According to HSE06 on r²SCAN geometries, Ag interstitial in a-Al$_2$O$_3$ (lowest-energy site per supercell, averaged over supercells) (remark: not checked against measurements; a learned potential made the glass) has a double donor level (2+/+) above E$_v$ of 0.78 eV and a transition level (+/-) above E$_v$ of 4.09 eV. According to r²SCAN with HSE06 band edges + a hydrogenic model with r²SCAN's band mass, the Te$_\text{As}$ defect in cubic boron arsenide (remark: this method missed its lab check) has a donor level (+/0) above E$_v$ of 1.78 eV and a donor level (+/0) below E$_c$ of 0.05 eV. According to dielectric-dependent range-separated hybrid r²SCAN, a vacancy of Sn beside an adatom of H in free-standing monolayer 1T-SnS2 (remark: such values missed their lab check) has a donor level (+/0) above E$_v$ of 2.25 eV, a donor level (+/0) below E$_c$ of 1.33 eV, an ε(+1/0) vs. vacuum of -5.78 eV, an acceptor level (0/-) above E$_v$ of 2.28 eV, an acceptor level (0/-) below E$_c$ of 1.30 eV and an ε(0/-1) vs. vacuum of -5.74 eV. According to HSE06, the (H$_\text{i}$ + Si$_\text{Hf}$) complex in tetragonal hafnium silicate in I4$_1$/amd (minimum-energy configuration at every charge state) (remark: not checked against measurements) has a transition level (+/-) above E$_v$ of 3.93 eV, a rate of change with pressure of E$_T$ − E$_V$ for the (+1/-1) level of 45 meV/GPa and a pressure coefficient of the depth of the (+1/-1) charge transition level below the conduction band edge of -20 meV/GPa. According to r2SCAN, N on O's site next to Zn on Sn's site in rutile SnO2 in P42/mnm (in its lowest form at each charge) (remark: not checked against measurements) has a triple donor level (3+/2+) above E$_v$ of 0.71 eV, a rate of change with pressure of E$_T$ − E$_V$ for the (+3/+2) level of -12 meV/GPa and a pressure coefficient of the depth of the (+3/+2) charge transition level below the conduction band edge of 65 meV/GPa. According to HSE06, a Bi dopant on an Al site in ordered In0.125Al0.875N in #8 (chemically ordered alloy, 2a site, 4 N neighbors, mean bond length 1.91 Å) (remark: spin-orbit coupling matters here, and is left out; a charge may not be stable; the host's gap may be too narrow) has an acceptor level (0/-) above E$_v$ of 4.43 eV and an acceptor level (0/-) below E$_c$ of 0.11 eV. At the r²SCAN+rVV10 level, interstitial Al inside the layer in free-standing monolayer 2H-MoSe2 (remark: the same atoms are lower as another defect; its charges may be different centres; such values missed their lab check) shows a donor level (+/0) above E$_v$ of 0.25 eV, a donor level (+/0) below E$_c$ of 1.32 eV, an ε(+1/0) vs. vacuum of -5.33 eV, an acceptor level (0/-) above E$_v$ of 0.99 eV, an acceptor level (0/-) below E$_c$ of 0.58 eV and an ε(0/-1) vs. vacuum of -4.59 eV. At the DD-r²SCAN level, the (Zr$_\text{Sc}$ + N$_\text{O}$) complex in bixbyite scandium oxide (minimum-energy configuration at every charge state) (remark: its two charges lie on unlike sites or axes; not checked against measurements) shows a transition level (0/2-) above E$_v$ of 6.12 eV, a rate of change with pressure of E$_T$ − E$_V$ for the (0/-2) level of 19 meV/GPa and a pressure coefficient of the depth of the (0/-2) charge transition level below the conduction band edge of -11 meV/GPa. At the HSE06 level, the (Be$_\text{Ga}$ + As$_\text{Ga}$) complex in zinc blende gallium arsenide (minimum-energy configuration at every charge state) shows a donor level (+/0) above E$_v$ of 0.71 eV, a rate of change with pressure of E$_T$ − E$_V$ for the (+1/0) level of 15 meV/GPa and a pressure coefficient of the depth of the (+1/0) charge transition level below the conduction band edge of 102 meV/GPa. At the dielectric-dependent range-separated hybrid r²SCAN level, S-site substitutional CH in a single layer of GaS in vacuum (remark: such values missed their lab check) shows a donor level (+/0) above E$_v$ of 1.05 eV, a donor level (+/0) below E$_c$ of 3.24 eV, an ε(+1/0) vs. vacuum of -6.29 eV, an acceptor level (0/-) above E$_v$ of 1.46 eV, an acceptor level (0/-) below E$_c$ of 2.83 eV and an ε(0/-1) vs. vacuum of -5.88 eV. At the G₀W₀@r²SCAN + r²SCAN relaxation energies level, the B$_\text{i}$ defect in cubic InAl$_3$As$_4$ in P-43m (ordered phase of the alloy) (remark: a charge may not be stable; a lower state may be missing; not converged with the cell's size; not checked against measurements) shows a transition level (3+/+) above E$_v$ of 0.09 eV. At the r2SCAN level, Pt interstitial in a-Si$_2$N$_2$O (lowest-energy site per supercell, averaged over supercells) (remark: not checked against measurements; a learned potential made the glass; the guest binds to a flaw of the glass in some cells; charge or spin leaves the guest in some cells; inside a band) shows a triple donor level (3+/2+) above E$_v$ of -1.42 eV. At the DD-RSH-CAM level, the Co$_\text{Hf}$ defect in tetragonal hafnium oxide (remark: not converged with the cell's size; less sure for a partly filled d or f shell; an unsure finite-size correction; this method missed its lab check) shows a transition level (7+/4+) above E$_v$ of 2.03 eV and a transition level (7+/4+) below E$_c$ of 5.32 eV. According to HSE06, the Br$_\text{O}$ defect in trigonal yttrium oxyfluoride (remark: the carriers may be the host's own; a charge may not be stable; the host's gap may be too narrow; this method missed its lab check) has an acceptor level (0/-) above E$_v$ of 5.94 eV and an acceptor level (0/-) below E$_c$ of 0.70 eV. According to r2SCAN, Si on Hf's site next to W on Hf's site in HfZrO4 in Pc (an ordered alloy, in its lowest form at each charge) (remark: not checked against measurements) has a double donor level (2+/+) above E$_v$ of 2.67 eV, a rate of change with pressure of E$_T$ − E$_V$ for the (+2/+1) level of 11 meV/GPa and a pressure coefficient of the depth of the (+2/+1) charge transition level below the conduction band edge of 2 meV/GPa. At the HSE06 level, the Mo$_\text{Sb}$ defect in orthorhombic antimony trisulfide (4c site, 5-fold coordinated by sulfur, average site–S distance 2.70 Å) (remark: less sure for a partly filled d or f shell; a charge may not be stable) shows a triple donor level (3+/2+) above E$_v$ of 0.32 eV, a triple donor level (3+/2+) below E$_c$ of 1.51 eV, a double donor level (2+/+) above E$_v$ of 0.53 eV, a double donor level (2+/+) below E$_c$ of 1.30 eV, a donor level (+/0) above E$_v$ of 0.64 eV and a donor level (+/0) below E$_c$ of 1.19 eV. According to DD-r²SCAN, interstitial N in monoclinic ZrO2 in P21/c (net spin 1 μB at charge 0 and 0 μB at charge -1, in a metastable form at charge 0) (remark: one charge is never the lowest (negative U)) has an acceptor level (0/-) above E$_v$ of 2.90 eV and an acceptor level (0/-) below E$_c$ of 3.12 eV. According to HSE06 on r²SCAN geometries, an interstitial Ni in organosilicate glass (SiCOH) where methyl groups number one-third of the Si atoms (lowest-energy site per supercell, averaged over supercells) (remark: not checked against measurements; the glass is a bond-switching model) has a double donor level (2+/+) above E$_v$ of 1.80 eV, a donor level (+/0) above E$_v$ of 4.77 eV and an acceptor level (0/-) above E$_v$ of 5.51 eV. At the DD-RSH-CAM level, interstitial Pd in Ta3N5 in Cmcm (remark: a lower state may be missing; less sure for a partly filled d or f shell; a charge may not be stable; this method missed its lab check) shows a double donor level (2+/+) above E$_v$ of 1.30 eV, a double donor level (2+/+) below E$_c$ of 1.01 eV, a donor level (+/0) above E$_v$ of 1.47 eV and a donor level (+/0) below E$_c$ of 0.84 eV. At the HISS level, Re on Cd's site in zinc-blende CdTe in F-43m (net spin 1 μB at charge +2 and 0 μB at charge +1) (remark: this method missed its lab check) shows a double donor level (2+/+) above E$_v$ of 0.32 eV and a double donor level (2+/+) below E$_c$ of 1.53 eV. According to HISS, Pt on Si's site next to interstitial C in diamond cubic Si in Fd-3m (net spin 0 μB at charge 0 and 1 μB at charge -1, in a metastable form at charge -1) (remark: the same atoms are lower as another defect; the spin is unsure; this method missed its lab check) has an acceptor level (0/-) above E$_v$ of 0.93 eV and an acceptor level (0/-) below E$_c$ of 0.49 eV. At the r²SCAN with HSE06 band edges + a hydrogenic model with r²SCAN's band mass level, the I$_\text{S}$ defect in sphalerite (zinc sulfide) (remark: the host's gap may be too narrow; this method missed its lab check) shows a donor level (+/0) above E$_v$ of 3.34 eV and a donor level (+/0) below E$_c$ of 0.04 eV. In experiments on ZnS (phase not stated), the defect level below the conduction band is 140 meV (for I, donor). At the r2SCAN level, the Ca$_\text{Ga}$ defect in β-gallium oxide (at the Ga site with 6 O neighbors (average distance 2.00 Å), spin moment 1 μB in the 0 charge state and 0 μB in the -1 charge state) (remark: this method missed its lab check) shows an acceptor level (0/-) above E$_v$ of 0.19 eV and an acceptor level (0/-) below E$_c$ of 2.83 eV. According to r²SCAN with HSE06 band edges, the W$_\text{i}$ defect in cubic Ga$_3$AlP$_4$ in P-43m (ordered phase of the alloy) (remark: a lower state may be missing; spin-orbit coupling matters here, and is left out; less sure for a partly filled d or f shell) has a double donor level (2+/+) above E$_v$ of 0.55 eV, a double donor level (2+/+) below E$_c$ of 1.74 eV, a donor level (+/0) above E$_v$ of 1.11 eV and a donor level (+/0) below E$_c$ of 1.18 eV.